decomposition of chemisorbed or physisorbed HfNCl₃ to surface-bound HfNCl₂ and Cl on Hf/N-terminated HfN(100)
functional: rev-vdW-DF2
remark: the program warned about an electronic state
length of the breaking Hf-Cl bond in the transition state: 4.16 Å
magnitude of the imaginary vibrational wavenumber at the saddle point, slab kept rigid: 21 cm^-1
net atomic Bader charges summed over the adsorbate in the transition state: -1.57 e
zero-point energy correction to the forward activation energy: -0.01 eV